Calculated properties

monoclinic HfO2 [P21/c], C on O's site next to interstitial Li, charge 0, spin 1/2, on the O site with 4 Hf at a mean 2.20 Å, about C1 symmetry
functional: PBEsol on HSE06 geometries
net spin on all the C atoms: 0.64 electrons
net spin on all the Hf atoms: 0.12 electrons
net spin on all the Li atoms: 0.00 electrons
net spin on all the O atoms: 0.24 electrons

compacted SiO₂ glass, reaction Si-O + H2 → Si-H + H-O of one molecule with one Si-O bond, for one 1.65 Å Si–O bond selected for low product energy, attacked Si coordinated by 4 O, leaving O by 2 Si, Si–O–Si angle 124°
functional: r2SCAN+rVV10
remark: not checked against measurements; the glass is a bond-switching model
energy of the molecule beside the bond before it reacts (relative to the free gas and the empty glass): 0.18 eV